{"compound": "chalcopyrite GeP₂Zn", "method": "revPBE+D3(BJ)", "remark": "doubtful", "average electron effective mass [m₀]": 0.83}
{"compound": "BLiS₂", "space_group": "No. 160", "system": "8 GPa", "method": "AM05", "average electron effective mass [m₀]": 0.42}
{"compound": "Al₂LuO₆Y", "space_group": "No. 164", "system": "ε_biax = +1% in the (101̄0) plane", "method": "GGA-PBEsol", "average electron effective mass [m₀]": 0.38}
{"compound": "Ge2SSe", "space_group": "Pmm2", "method": "GLLB-SC", "average electron effective mass [m₀]": 0.13}
{"compound": "Hf2ZrS6", "space_group": "C2/m", "system": "-1% biaxial strain in the (001) plane", "method": "PBE+D3(BJ)", "remark": "doubtful", "average electron effective mass [m₀]": 0.52}
{"compound": "ordered Hf₀.₅Zr₀.₅SiO₄", "space_group": "No. 21", "method": "r²SCAN", "remark": "doubtful", "average electron effective mass [m₀]": 1.24}
{"compound": "alpha-ClCs", "space_group": "No. 221", "method": "MS2", "average electron effective mass [m₀]": 0.57}
{"compound": "Na₂O₄S-V", "method": "rSCAN", "average electron effective mass [m₀]": 0.53}
{"compound": "Ba2ZnGe2O7", "space_group": "P-421m", "method": "AM05", "average electron effective mass [m₀]": 0.37}
{"compound": "InKP₂S₇", "space_group": "No. 5", "system": "ε_biax = +1.5% in the (010) plane", "method": "r²SCAN", "remark": "doubtful", "average electron effective mass [m₀]": 1.63}
{"compound": "BaHf₂O₆Pb", "space_group": "No. 8", "method": "r²SCAN", "average electron effective mass [m₀]": 0.91}
{"compound": "In3AlO6", "space_group": "R3", "method": "mBJ", "average electron effective mass [m₀]": 0.30}
{"compound": "GeMgO₂", "space_group": "No. 36", "method": "rev-vdW-DF2", "average electron effective mass [m₀]": 0.42}
{"compound": "AlGaO₃", "space_group": "No. 161", "system": "ε_biax = +0.5% in the (0001) plane", "method": "PW91", "average electron effective mass [m₀]": 0.34}
{"compound": "ordered HfSn₀.₅Ge₀.₅O₄", "space_group": "No. 71", "method": "GGA-PBE", "average electron effective mass [m₀]": 0.32}
{"compound": "HgMg₅S₃Te₃", "space_group": "No. 156", "method": "r²SCAN", "average electron effective mass [m₀]": 0.23}